Computed values

DFT-r2SCAN predicts that LaNiZn [#189] has a net magnetic moment of 0.0 μB per atom.
DFT-PBE gives Cl4MnNi [#10] a net magnetic moment of 0.5 μB per atom.